In the lab, Na2TeO4 (Pbcn) shows a density of 4.28 g/cm³ (orthorhombic, measured density). At the DFT-r2SCAN level, sodium tellurate (Na<sub>2</sub>TeO<sub>4</sub>) (Pbcn) shows a calculated density of 4.34 g/cm³ and a cohesive energy of 3.81 eV atom⁻¹.
Experimentally, HgCu2SiS4 (Pmn21) has a density of 5.2271 g/cm³ (orthorhombic, X-ray density). According to DFT-r2SCAN, HgCu<sub>2</sub>SiS<sub>4</sub> (Pmn2<sub>1</sub>) has a calculated density of 5.23 g/cm³, a formation energy ΔE<sub>cp</sub> relative to the most competing phases of -2 meV atom⁻¹ and a cohesive energy of 3.59 eV atom⁻¹.